DFT results

With HSE06 on r²SCAN geometries, we obtain for an In atom (bonded to 5 O at 2.03 to 2.30 Å) in InGaZnO4 in a low-density amorphous state at 4.75 g/cm³ (no defects, quench #8) (remark: such values missed their lab check, which had only other elements; a learned potential made the glass) a ¹¹⁵In nuclear quadrupole coupling constant (C_Q) of -190 MHz.

Calculations on an In atom (bonded to 5 O; 3.72 Å from the defect) at an O vacancy (charge +2; the missing O was bonded to 1 In, 1 Ga and 2 Zn; nearest metals Zn at 2.3 Å, Zn at 2.3 Å, Ga at 2.9 Å, Ga at 3.2 Å and In at 3.7 Å) in amorphous In-Ga-Zn oxide (In:Ga:Zn = 4:2:3) with DFT (r2SCAN) (remark: such values missed their lab check, which had only other elements; a learned potential made the glass; includes a lasting rearrangement of the glass) yield a ¹¹⁵In nuclear quadrupole coupling constant (C_Q) of 332 MHz and an asymmetry parameter of the nuclear quadrupole interaction of 0.66.

Calculations on an In atom (bonded to 5 O at 2.06 to 2.22 Å) in amorphous In-Ga oxide (In:Ga = 1:1) (defect-free, quenched sample 1) with LAK on r²SCAN geometries (remark: such values missed their lab check, which had only other elements; a learned potential made the glass) yield a ¹¹⁵In nuclear quadrupole coupling constant (C_Q) of 80 MHz.

Calculations on an In atom (bonded to 5 O; to 4 O without the defect; 3.44 Å from the defect) at interstitial H (charge +1; as a hydroxyl; nearest metals In at 2.5 Å, Zn at 2.5 Å, Zn at 2.5 Å, Ga at 2.7 Å and Ga at 3.0 Å) in amorphous oxide with a metal composition of In:Ga:Zn = 3:1:2 with DFT (r2SCAN) (remark: such values missed their lab check, which had only other elements; a learned potential made the glass) yield a ¹¹⁵In nuclear quadrupole coupling constant (C_Q) of 167 MHz and an asymmetry parameter of the nuclear quadrupole interaction of 0.85.

With LAK on r²SCAN geometries, we obtain for an In atom (neighbours O at 2.11, 2.15, 2.25 and 2.31 Å; H at 1.80 Å; nearest metal Zn at 3.06 Å; 1.8 Å from the defect) at an O vacancy holding one H (charge -1; as H on metal; the missing O was bonded to 2 In and 1 Zn; nearest metals In at 1.9 Å, Zn at 2.1 Å, In at 2.2 Å, In at 3.2 Å and Zn at 3.6 Å) in amorphous In-Zn oxide (In:Zn = 1:1) (remark: such values missed their lab check, which had only other elements; a learned potential made the glass; the structure isn't a minimum in HSE06; it may ionize in a larger cell; metals trap two of the electrons, and in HSE06 such forms are almost never as stable as charge +1) a ¹¹⁵In nuclear quadrupole coupling constant (C_Q) of 242 MHz and an asymmetry parameter of the nuclear quadrupole interaction of 0.87.

With HSE06 on r²SCAN geometries, we obtain for an In atom (bonded to 5 O; 3.88 Å from the defect) at interstitial H (charge -1; as H on metal; nearest metals Ga at 1.5 Å, Zn at 2.5 Å, In at 2.5 Å, Ga at 3.0 Å and Zn at 3.4 Å) in amorphous In-Ga-Zn oxide (In:Ga:Zn = 1:3:2) (remark: such values missed their lab check, which had only other elements; a learned potential made the glass; usually not the lowest form at this charge) a ¹¹⁵In nuclear quadrupole coupling constant (C_Q) of 420 MHz.

Calculations on an In atom (bonded to 6 O; to 5 O without the defect; 3.45 Å from the defect) at an O vacancy (charge +2; the missing O was bonded to 3 In; nearest metals In at 2.1 Å, In at 2.3 Å, In at 2.5 Å, In at 2.9 Å and In at 3.4 Å) in amorphous oxide with a metal composition of In:Ga:Zn = 10:1:1 with HSE06 on r²SCAN geometries (remark: such values missed their lab check, which had only other elements; a learned potential made the glass) yield a ¹¹⁵In nuclear quadrupole coupling constant (C_Q) of -349 MHz.

Calculations on an In atom (bonded to 5 O; to 6 O without the defect; 3.87 Å from the defect) at an O vacancy (charge 0; the missing O was bonded to 3 In; nearest metals In at 1.7 Å, In at 2.0 Å, In at 2.6 Å, Zn at 3.3 Å and In at 3.6 Å) in amorphous oxide with a metal composition of In:Ga:Zn = 3:1:1 with HSE06 on r²SCAN geometries (remark: such values missed their lab check, which had only other elements; a learned potential made the glass) yield a ¹¹⁵In nuclear quadrupole coupling constant (C_Q) of -371 MHz.

Calculations on an In atom (bonded to 5 O and 1 H; to 6 O without the defect; 2.29 Å from the defect) at an O vacancy holding two H (charge 0; as two H on metals; the missing O was bonded to 4 In; nearest metals In at 2.0 Å, In at 2.2 Å, In at 2.3 Å, In at 2.6 Å and In at 3.7 Å) in amorphous In2O3 with DFT (r2SCAN) (remark: such values missed their lab check, which had only other elements; a learned potential made the glass) yield a ¹¹⁵In nuclear quadrupole coupling constant (C_Q) of 265 MHz and an asymmetry parameter of the nuclear quadrupole interaction of 0.37.

Calculations on an In atom (bonded to 5 O; 3.67 Å from the defect) at an O vacancy holding two H (charge +2; as one H on metal and a hydroxyl; the missing O was bonded to 2 In and 2 Zn; nearest metals Zn at 1.9 Å, In at 2.2 Å, In at 2.2 Å, Zn at 2.6 Å and Zn at 3.5 Å) in amorphous In-Ga-Zn oxide (In:Ga:Zn = 2:1:1) with HSE06 on r²SCAN geometries (remark: such values missed their lab check, which had only other elements; a learned potential made the glass) yield a ¹¹⁵In nuclear quadrupole coupling constant (C_Q) of 192 MHz.

With r²SCAN with semicore states, we obtain for an In atom (bonded to 6 O at 2.12 to 2.25 Å) in amorphous oxide with a metal composition of In:Ga:Zn = 4:1:1 (no defects, quench #4) (remark: such values missed their lab check, which had only other elements; a learned potential made the glass) a ¹¹⁵In nuclear quadrupole coupling constant (C_Q) of 128 MHz.

Calculations on an In atom (bonded to 6 O at 2.07 to 2.51 Å) in amorphous oxide with a metal composition of In:Ga:Zn = 2:1:2 (no defects, quench #2) with DFT (r2SCAN) (remark: such values missed their lab check, which had only other elements; a learned potential made the glass) yield a ¹¹⁵In nuclear quadrupole coupling constant (C_Q) of -301 MHz and an asymmetry parameter of the nuclear quadrupole interaction of 0.88.

With HSE06 on r²SCAN geometries, we obtain for an In atom (bonded to 5 O; 3.78 Å from the defect) at an O vacancy (charge +2; the missing O was bonded to 1 In, 1 Ga and 2 Zn; nearest metals Zn at 2.4 Å, In at 2.5 Å, Zn at 2.7 Å, Zn at 2.9 Å and Ga at 3.0 Å) in amorphous oxide with a metal composition of In:Ga:Zn = 1:1:2 (remark: such values missed their lab check, which had only other elements; a learned potential made the glass; includes a lasting rearrangement of the glass; the sign means little, as η is near 1) a ¹¹⁵In nuclear quadrupole coupling constant (C_Q) of 357 MHz.